Relaxed structures from a DFT study of P on Al's site in AlN (P63mc)

They can include metastable forms, forms that only their symmetry keeps from distorting, and reference structures, such as a clean host or a free molecule. Many lattices were held, and may come from another functional. Learned potentials proposed many of the starting structures, and made any amorphous part.

A supercell with the defect (35 Al, 36 N and 1 P atoms, charge -2), relaxed in r2SCAN:
72
Lattice="-7.7678 -2.6908 -4.9789 7.7678 2.6908 -4.9789 4.6607 -8.0725 4.9789" pbc="T T T"
N -1.587 -0.913 -8.058
N 1.516 -0.873 -8.062
Al -0.007 -1.797 -7.451
Al -3.126 -1.777 -7.341
N 3.049 -1.803 -5.738
N 4.636 0.923 -5.723
N 1.605 -4.485 -5.565
N 4.679 -4.489 -5.557
N 0.024 -1.767 -5.555
N -1.401 -4.557 -5.487
N -3.093 -1.683 -5.443
Al -3.069 -3.605 -5.222
Al 1.544 -6.289 -4.97
Al 4.648 -6.278 -4.975
Al 0.061 -3.569 -4.96
Al 3.15 -3.551 -5.003
Al -1.518 -0.864 -4.952
Al 6.182 1.74 -4.991
Al 1.627 -0.826 -4.944
P 4.139 -0.619 -4.84
N -3.08 -3.609 -3.199
N -4.652 -6.315 -3.075
N -1.559 -6.325 -3.096
N 1.546 -6.265 -3.07
N 4.63 -6.262 -3.085
N 7.729 -6.286 -3.074
N 0.044 -3.557 -3.094
N 6.226 -3.585 -3.072
N 3.116 -3.542 -3.094
N -1.533 -0.878 -3.071
N 7.778 -0.898 -3.074
N 1.533 -0.898 -3.028
Al -4.639 -4.476 -2.633
Al -3.104 -1.831 -2.622
Al -3.095 -7.174 -2.474
Al -0.012 -7.156 -2.451
Al 3.09 -7.177 -2.49
Al 6.18 -7.164 -2.486
Al -1.53 -4.496 -2.527
Al 1.558 -4.466 -2.472
Al 4.661 -4.455 -2.498
Al 7.763 -4.509 -2.463
Al -0.009 -1.801 -2.468
Al 9.327 -1.798 -2.481
Al 3.089 -1.776 -2.379
Al 6.247 -1.806 -2.416
N 4.683 -0.904 -2.258
N -1.283 -4.638 -0.752
N -1.57 -9.87 -0.578
N 0.012 -7.212 -0.563
N 3.106 -7.155 -0.591
N 6.139 -7.131 -0.612
N 1.61 -4.502 -0.58
N 4.672 -4.463 -0.6
N 7.787 -4.546 -0.569
N 10.867 -4.509 -0.573
N -0.027 -1.809 -0.573
N 3.005 -1.845 -0.474
Al -0.018 -8.964 0.031
Al 7.749 -6.389 0.041
Al 1.538 -6.285 0.004
Al -1.524 -6.244 -0.013
Al 4.636 -6.247 0.002
Al -0.005 -3.628 -0.02
Al 3.114 -3.61 0.026
Al 6.256 -3.626 0.018
Al 1.503 -0.902 0.021
N 1.548 -6.29 1.916
N 4.653 -6.279 1.911
N 7.77 -6.257 1.953
Al 3.104 -7.18 2.508
Al 6.218 -7.175 2.508

A supercell with the defect (35 Al, 36 N and 1 P atoms, charge -2), relaxed in HSE06:
72
Lattice="-7.7678 -2.6908 -4.9789 7.7678 2.6908 -4.9789 4.6607 -8.0725 4.9789" pbc="T T T"
N -1.589 -0.913 -8.059
N 1.515 -0.873 -8.061
Al -0.008 -1.797 -7.453
Al -3.127 -1.778 -7.342
N 3.056 -1.792 -5.735
N 4.631 0.91 -5.719
N 1.606 -4.483 -5.565
N 4.679 -4.488 -5.556
N 0.023 -1.767 -5.555
N -1.4 -4.558 -5.487
N -3.093 -1.683 -5.443
Al -3.068 -3.606 -5.222
Al 1.544 -6.287 -4.97
Al 4.648 -6.278 -4.975
Al 0.06 -3.568 -4.961
Al 3.151 -3.546 -5.004
Al -1.519 -0.865 -4.951
Al 6.178 1.737 -4.993
Al 1.624 -0.828 -4.944
P 4.145 -0.624 -4.838
N -3.079 -3.61 -3.2
N -4.652 -6.313 -3.073
N -1.559 -6.326 -3.097
N 1.546 -6.264 -3.07
N 4.631 -6.262 -3.084
N 7.729 -6.287 -3.073
N 0.045 -3.556 -3.094
N 6.226 -3.585 -3.072
N 3.116 -3.54 -3.095
N -1.535 -0.879 -3.069
N 7.778 -0.898 -3.075
N 1.531 -0.899 -3.029
Al -4.639 -4.474 -2.632
Al -3.106 -1.833 -2.621
Al -3.095 -7.175 -2.474
Al -0.012 -7.154 -2.45
Al 3.09 -7.177 -2.49
Al 6.181 -7.165 -2.484
Al -1.53 -4.497 -2.529
Al 1.558 -4.465 -2.472
Al 4.661 -4.455 -2.5
Al 7.763 -4.509 -2.464
Al -0.01 -1.801 -2.468
Al 9.327 -1.797 -2.482
Al 3.088 -1.775 -2.379
Al 6.247 -1.806 -2.416
N 4.683 -0.904 -2.256
N -1.28 -4.64 -0.756
N -1.571 -9.87 -0.578
N 0.013 -7.214 -0.562
N 3.107 -7.155 -0.591
N 6.142 -7.133 -0.609
N 1.612 -4.502 -0.579
N 4.673 -4.464 -0.601
N 7.789 -4.545 -0.57
N 10.866 -4.51 -0.572
N -0.029 -1.809 -0.573
N 3.004 -1.844 -0.474
Al -0.019 -8.965 0.031
Al 7.751 -6.385 0.041
Al 1.538 -6.284 0.003
Al -1.523 -6.243 -0.014
Al 4.637 -6.247 0.002
Al -0.004 -3.629 -0.021
Al 3.115 -3.609 0.026
Al 6.256 -3.626 0.018
Al 1.502 -0.902 0.021
N 1.548 -6.29 1.916
N 4.653 -6.28 1.911
N 7.77 -6.255 1.952
Al 3.103 -7.18 2.508
Al 6.218 -7.175 2.505

A supercell with the defect (35 Al, 36 N and 1 P atoms, charge -2), relaxed in PBEsol:
72
Lattice="-7.7678 -2.6908 -4.9789 7.7678 2.6908 -4.9789 4.6607 -8.0725 4.9789" pbc="T T T"
N -1.588 -0.912 -8.059
N 1.517 -0.872 -8.06
Al -0.008 -1.796 -7.453
Al -3.129 -1.772 -7.346
N 3.063 -1.798 -5.735
N 4.64 0.903 -5.716
N 1.606 -4.484 -5.565
N 4.679 -4.491 -5.554
N 0.028 -1.765 -5.555
N -1.4 -4.558 -5.49
N -3.093 -1.684 -5.442
Al -3.067 -3.606 -5.219
Al 1.542 -6.287 -4.971
Al 4.647 -6.28 -4.975
Al 0.062 -3.566 -4.963
Al 3.151 -3.548 -5.005
Al -1.516 -0.863 -4.952
Al 6.179 1.738 -4.992
Al 1.629 -0.831 -4.943
P 4.163 -0.638 -4.817
N -3.079 -3.61 -3.209
N -4.652 -6.315 -3.073
N -1.562 -6.323 -3.097
N 1.545 -6.263 -3.069
N 4.631 -6.262 -3.084
N 7.73 -6.288 -3.07
N 0.041 -3.556 -3.094
N 6.226 -3.587 -3.073
N 3.114 -3.541 -3.095
N -1.535 -0.878 -3.069
N 7.779 -0.897 -3.076
N 1.529 -0.899 -3.029
Al -4.638 -4.475 -2.635
Al -3.104 -1.835 -2.622
Al -3.096 -7.174 -2.472
Al 3.089 -7.177 -2.491
Al 6.18 -7.165 -2.482
Al -1.534 -4.494 -2.534
Al 1.555 -4.466 -2.472
Al 4.659 -4.456 -2.501
Al 7.764 -4.511 -2.464
Al -0.013 -1.801 -2.466
Al 9.326 -1.797 -2.482
Al -0.014 -7.149 -2.449
Al 3.084 -1.775 -2.385
Al 6.249 -1.807 -2.425
N 4.683 -0.902 -2.261
N -1.301 -4.627 -0.752
N -1.57 -9.87 -0.58
N 0.009 -7.21 -0.56
N 3.106 -7.154 -0.591
N 6.145 -7.135 -0.607
N 7.79 -4.551 -0.569
N 1.607 -4.502 -0.579
N 4.673 -4.464 -0.603
N 10.866 -4.511 -0.571
N -0.026 -1.809 -0.571
N 3.008 -1.843 -0.474
Al -0.021 -8.965 0.031
Al 7.755 -6.389 0.042
Al 1.537 -6.284 0.005
Al -1.528 -6.242 -0.012
Al 4.637 -6.247 0.003
Al -0.006 -3.625 -0.021
Al 3.115 -3.611 0.025
Al 6.257 -3.629 0.015
Al 1.504 -0.9 0.02
N 1.547 -6.29 1.916
N 4.652 -6.279 1.911
N 7.769 -6.25 1.953
Al 3.102 -7.179 2.509
Al 6.218 -7.174 2.503

A supercell with the defect (35 Al, 36 N and 1 P atoms, charge -2), relaxed in RPBE:
72
Lattice="-7.7678 -2.6908 -4.9789 7.7678 2.6908 -4.9789 4.6607 -8.0725 4.9789" pbc="T T T"
N -1.587 -0.912 -8.058
N 1.517 -0.872 -8.06
Al -0.007 -1.796 -7.452
Al -3.128 -1.771 -7.346
N 3.059 -1.805 -5.739
N 4.645 0.906 -5.718
N 1.606 -4.486 -5.564
N 4.68 -4.49 -5.554
N 0.029 -1.765 -5.554
N -1.399 -4.558 -5.49
N -3.092 -1.683 -5.442
Al -3.066 -3.606 -5.218
Al 1.542 -6.289 -4.971
Al 4.648 -6.279 -4.976
Al 0.062 -3.567 -4.962
Al 3.151 -3.55 -5.004
Al -1.514 -0.863 -4.952
Al 6.181 1.738 -4.991
Al 1.632 -0.829 -4.944
P 4.159 -0.639 -4.815
N -3.078 -3.61 -3.208
N -4.653 -6.316 -3.074
N -1.562 -6.322 -3.096
N 1.546 -6.263 -3.069
N 4.63 -6.261 -3.084
N 7.73 -6.288 -3.07
N 0.041 -3.557 -3.093
N 6.226 -3.586 -3.073
N 3.114 -3.541 -3.095
N -1.535 -0.877 -3.068
N 7.779 -0.896 -3.077
N 1.529 -0.899 -3.028
Al -4.638 -4.476 -2.638
Al -3.104 -1.835 -2.623
Al -3.096 -7.175 -2.472
Al 3.089 -7.177 -2.491
Al 6.18 -7.165 -2.484
Al -1.535 -4.494 -2.53
Al 1.556 -4.465 -2.473
Al 4.66 -4.455 -2.501
Al 7.763 -4.511 -2.463
Al -0.013 -1.801 -2.466
Al 9.326 -1.797 -2.482
Al -0.013 -7.149 -2.45
Al 3.086 -1.774 -2.387
Al 6.251 -1.808 -2.426
N 4.685 -0.901 -2.269
N -1.312 -4.62 -0.744
N -1.57 -9.869 -0.58
N 0.008 -7.208 -0.56
N 3.105 -7.153 -0.591
N 6.142 -7.133 -0.609
N 7.79 -4.553 -0.568
N 1.605 -4.501 -0.58
N 4.673 -4.463 -0.602
N 10.867 -4.51 -0.57
N -0.026 -1.809 -0.571
N 3.009 -1.842 -0.474
Al -0.021 -8.964 0.031
Al 7.756 -6.395 0.042
Al 1.536 -6.284 0.005
Al -1.529 -6.239 -0.012
Al 4.636 -6.246 0.003
Al -0.008 -3.626 -0.021
Al 3.115 -3.611 0.024
Al 6.258 -3.629 0.016
Al 1.504 -0.9 0.019
N 1.547 -6.29 1.917
N 4.652 -6.279 1.912
N 7.77 -6.25 1.953
Al 3.102 -7.179 2.509
Al 6.219 -7.174 2.503
